DFT results

Task: estimate the MACE-MPA-0 (machine-learned potential) result for triclinic SnAu₂GeAs₂ [P1].
Answer: bulk modulus B_0 45 GPa

Q: What does PET-OMat-S (machine-learned potential) give for TaRuCo [P63/mmc]?
A: The enthalpy of formation is -0.27 eV/atom.

Task: estimate the TM result for SrMgAg2Si2 [P-3m1].
Answer: DOS within ~0.2 eV of E_F 0.401 states/eV per atom

Q: What does MN15-L give for cubic Zn₂AgBa [Fm3̄m]?
A: The DOS within ~0.2 eV of E_F is 0.869 states/eV per atom and the mean Fermi velocity ⟨v_F⟩ is 4.192 10⁵ m/s.

Task: estimate the PET-OMat-S (machine-learned potential) result for hexagonal Cu₂Pt₃Sr [P6/mmm].
Answer: elastic stiffness c44 54.19 GPa, Poisson's ratio (Hill) 0.301, polycrystalline longitudinal elastic wave velocity v_l 4.059 km/s, S-wave velocity of the polycrystalline material 2.164 km/s and elastic-constant Debye temperature T_D 275.7 K

Task: estimate the sX-LDA result for tetragonal In₂BeSiN₄ [I4̄2m].
Answer: calculated E_g 2.11 eV

Task: estimate the DFT-r2SCAN result for trigonal AlGa₂N₃ [P3m1].
Answer: lowest zone-center optical phonon frequency (negative if imaginary) 128.8 cm-1, mean phonon thermal conductivity κ_ph at a temperature of 300 K 140.0 W m-1 K-1, lattice thermal conductivity κ_⊥ (normal to c) at room temperature 156.5 W m-1 K-1, lattice contribution to the c-axis thermal conductivity at room temperature 107.0 W m-1 K-1 and average κ_L at room temperature (isotopically pure) 156.3 W m-1 K-1

Q: What does HSE12s give for SrCaZn2Si2 [P-3m1]?
A: The DOS within ~0.2 eV of E_F is 0.144 states/eV per atom.

Task: estimate the DFT-PBEsol result for monoclinic AgCu₂Ni [P2/m].
Answer: enthalpy of formation 0.14 eV/atom

Q: What does HSE06+BSE give for β-zinc diphosphate?
A: The binding energy E_bind of the lowest momentum-direct exciton is 0.957 eV and the BSE refractive index at 589 nm is 1.780.

Task: estimate the DFT-HSE06 result for Ba2NiCu [Amm2] (on the lattice of Ba2PtCu).
Answer: calculated E_g 0.00 eV

Q: What does DFT-PBEsol give for orthorhombic Nb₂ZrCaB₈ [Immm]?
A: The enthalpy of formation is -0.77 eV/atom.

Q: What does HSE06+D3(BJ) give for rhombohedral ScHBrI [R3m]?
A: The calculated E_g is 3.06 eV.

Task: estimate the DFT-r2SCAN result for tetragonal CrNbN [P4/nmm] (ε_[001] = -2%, uniaxial).
Answer: DOS within ~0.2 eV of E_F 0.369 states/eV per atom, energy difference ΔE with respect to the unstrained lattice 6.948 meV atom⁻¹ and applied uniaxial stress (σ > 0 for tension) -10.18 GPa

Q: What does DFT-PBEsol give for SrLaFe2O6 [Fm-3m]?
A: The DOS within ~0.4 eV of E_F is 0.364 states/eV per atom, the DOS spin polarization near E_F is -54.40 %, the modulus of rigidity (Hill average) is 100.4 GPa, the modulus of elasticity (Hill average) is 254.5 GPa, the frequency of the highest optical mode at Γ in the computed cell is 594.2 cm-1 and the maximum spin magnetic moment on a single atom is 2.598 μ_B.

Q: What does DFT-PBEsol give for InGaAl2Sb4 [P-4m2]?
A: The bulk modulus B_0 is 51 GPa.

Q: What does DFT-r2SCAN give for trigonal AlGaN₂ [P3m1]?
A: The V/N is 10.9 Å^3/atom.

Q: What does DFT-PBEsol give for monoclinic Ga₂K₂S₂TeSe [Pm]?
A: The V/N is 31.3 Å^3/atom.

Task: estimate the DFT-PBEsol result for trigonal Tl₂La₂SSe₃ [P3m1].
Answer: elastic-constant Debye temperature T_D 181.3 K

Q: What does DFT-PBEsol give for tetragonal YSm₂Mg [P4mm] (remark: without LO-TO splitting)?
A: The highest-frequency Γ mode without LO–TO splitting is 206 cm-1.

Task: estimate the DFT (LDA) result for tetragonal AgGaCl₄ (silver tetrachlorogallate) [I4̄] (remark: doubtful: it relaxed to a cell whose proportions differ from the given one's by over 8%).
Answer: enthalpy of formation -1.04 eV/atom

Task: estimate the DFT-PBEsol result for trigonal AlInN₂ [P3m1] (ε_[11̄00] = -0.8%, uniaxial).
Answer: energy difference ΔE with respect to the unstrained lattice 0.565 meV atom⁻¹ and applied uniaxial stress (σ > 0 for tension) -1.656 GPa

Task: estimate the DFT (LDA) result for cubic AlY₃N [Pm3̄m].
Answer: enthalpy of formation -1.13 eV/atom

Q: What does DFT-PBEsol give for hexagonal Al₆Zn₂Ni [P6̄2m] (remark: without LO-TO splitting)?
A: The highest-frequency Γ mode without LO–TO splitting is 322 cm-1.